When a thin film exposing the (010) face of Au6Ag5Sn (film thickness ca. 9 Å, Miller–Bravais indices {11-20} in the hexagonal parent, Li substitution at the outermost Ag positions) is calculated with r2SCAN, the calculated band gap is 0.00 eV. We ran HSE06+D3(BJ) on a sheet of TaSnSSe3 (space group Pm) (2 layers) (remark: doubtful) and found that its WF is 5.23 eV. We ran HISS on La8GeSe7 (space group I4/mmm) and found that its density of states within about 0.4 eV of the Fermi energy is 0.424 states/eV per atom. We ran LC-ωPBE on a neutral Tl vacancy (site 1 of 2) in KScTl2I6 (space group R3) (30-atom cell) (remark: doubtful) and found that its calculated largest Eg near the Fermi energy is 4.328 eV. When the (1 1 0) face of Ti2TaZn (space group P4/mmm) (4.5 Å slab) is calculated with AM05 (remark: doubtful: it includes the strain energy of another functional's geometry), the surface energy γ is 2.25 J/m2. We ran r2SCAN on the (1 0 0) face of Fe2Co2Ni (space group I4mm) (7.4 Å slab) and found that its WF is 4.29 eV. When a nanosheet of ScAgP2Se6 is calculated with TM, the electron affinity is 3.99 eV. When the (11-20) face of LaZnSi (space group P63/mmc) (4.2 Å slab) is calculated with PBEsol, the calculated band gap is 0.00 eV. When Pb-site Sb in pyrite-type PbO2 (1 out of 8) is calculated with r2SCAN+rVV10 (remark: doubtful), the energy of substitution is -2.49 eV. We ran HSE06 on Hf6CO2 (space group P-31m) and found that its calculated band gap is 0.00 eV. We ran HISS on K2LiNiF6 (space group Fm-3m) and found that its largest on-site spin moment is 0.862 Bohr magnetons. We ran LDA on As substituting for Se in a sheet of HgTeSe2 (1 in 24) (remark: doubtful: it includes the strain energy of another functional's geometry) and found that its energy of substitution is 1.86 eV. We ran HSE06 on the (100) surface of HfPd2Si2 (space group I4/mmm) (7.8 Å film) and found that its density of states within about 0.2 eV of the Fermi energy is 0.336 states/eV per atom. When a neutral vacancy on the K sublattice (site 3 of 3) in ordered K1.5Na0.5ZnSn (space group Pm) (32-atom simulation cell) is calculated with r2SCAN (remark: doubtful: the moment doesn't fit the electron count, so bands are partly filled on this k-mesh), the total spin moment per cell is 0.750 Bohr magnetons and the largest on-site spin moment is 0.073 Bohr magnetons. When the (1 0 1) face of CaPd4Sn2 (space group I4/mcm) (14.5 Å slab) is calculated with PBEsol, the surface energy γ is 1.26 J/m2. When Mg4CdTe5 (space group R3m) is calculated with HSE06, the calculated largest Eg near the Fermi energy is 2.534 eV and the calculated HOMO-LUMO gap is 2.534 eV. When NbWS3Se (space group P21/m) is calculated with LDA (remark: doubtful: it includes the strain energy of another functional's geometry), the formation energy per atom is -1.04 eV per atom. We ran EV93 on U2Ir2In (space group P4/mbm) and found that its total magnetic moment per atom is 0.56 μB/atom. We ran PBEsol on the (0 0 1) face of NbWB (space group Cmcm) (6.3 Å slab) and found that its WF is 3.90 eV. When the (1 0 0) face of ScPtIn2 (space group I4/mmm) (6.7 Å slab) is calculated with r2SCAN (remark: doubtful), the density of states within about 0.2 eV of the Fermi energy is 0.712 states/eV per atom. We ran r2SCAN+D3(BJ) on gamma-H4NI and found that its mean atomic volume is 13.2 A^3/atom. When Sr4Cu3AgZn2 (space group Cm) is calculated with PBEsol, the formation energy per atom is -0.12 eV per atom. When MnFe5 (space group P6/mmm) is calculated with RPA@PBEsol (remark: doubtful: it includes the strain energy of another functional's geometry), the formation energy per atom is 0.34 eV per atom. We ran rMS-RPBEl on Co-site Ta in D019 MoCo3 (1 out of 18) (remark: doubtful: it includes the strain energy of another functional's geometry) and found that its energy of substitution is 1.05 eV.